DFT results

[r²SCAN+rVV10 with HSE06 band edges] Tb2SiCl2 (P-3m1), O on Cl's site, in the growth that favours it most: defect formation energy of the 0 charge state for EF at the valence band edge = 2.26 eV, defect formation energy of the -1 charge state for EF at the valence band edge = 2.29 eV
[r²SCAN with HSE06 band edges] SrCu2O2 (I41/amd), C on O's site, in the growth that favours it most: defect formation energy of the -2 charge state for EF at the valence band edge = 12.17 eV
[r²SCAN with HSE06 band edges] Sr2MgMoO6 (No. 87), Mg-on-Sr antisite, at the chemical potential limit most favorable to the defect: defect formation energy of the +2 charge state for EF at the valence band edge = 0.58 eV, defect formation energy of the 0 charge state for EF at the valence band edge = 2.15 eV
[r²SCAN with HSE06 band edges] PtS (P42/m), interstitial H, in the growth that favours it most: defect formation energy of the +1 charge state for EF at the valence band edge = 0.05 eV, defect formation energy of the 0 charge state for EF at the valence band edge = 1.27 eV